At the PBE+D3(BJ) level, CuSnO₂ (Imma) (in the CdSnO₂ lattice) shows a largest spin moment on one atom of 0.535 μB.

At the PET-MAD-S 1.6 (machine-learned potential) level, Zn6CN2Te (Pmn21) shows a bulk modulus of 23 GPa.

At the revPBE level, V4CN3 (Pm-3m) (at 7.5 GPa) shows a density of states within about 0.2 eV of the Fermi level of 0.753 states/eV per atom.

At the DFT-r2SCAN level, Ti2ZrCN2 (P3m1) (+2% uniaxial strain along [1-100]) shows a mean transverse strain of -0.431 %.

Experiment gives SiO2 (amorphous) an electron mass of 0.5 m_e (film, tunnelling effective mass, thermally grown thin oxide, Fowler-Nordheim tunnelling). At the optB88-vdW level, SiO₂ (I4₁/amd) shows a mean electron mass of 0.42 m_e.

According to PET-OMAD-S (machine-learned potential), Ca₆PSbCl₆ (P4/mmm) (remark: without LO-TO splitting) has a top optical phonon of 317 cm-1.

According to DFT (LDA), Al3AsSb2 (Imm2) (+2.4% biaxial strain in the (001) plane) has a calculated band gap of 0.83 eV.

At the DFT-PBEsol level, a two-dimensional crystal of Bi₄Sb₂Te₉ shows an ionization energy of 5.17 eV.

According to DFT-PBEsol, Li2PbSiO4 (P3121) has an energy of formation of -2.24 eV/atom.

At the DFT-PBEsol level, Rb2Li2AsBr (R3m) shows an energy of formation of -0.68 eV/atom.

At the DFT-PBEsol level, RuFe₂Pd (P4/mmm) (-2.4% uniaxial deformation along [100]) (remark: doubtful) shows a volume of 12.9 Å³/atom.

At the DFT-PBEsol level, AgAlTe₂ (Pm) (-1.5% uniaxial deformation along [100]) shows a lattice constant a of 7.296 Å, a lattice constant b of 7.818 Å, a lattice constant c of 7.548 Å, a density of 6.032 g/cm³, a mean distance to the nearest neighbour of 2.705 Å and a shortest distance from Te to its first shell of neighbours of 2.722 Å.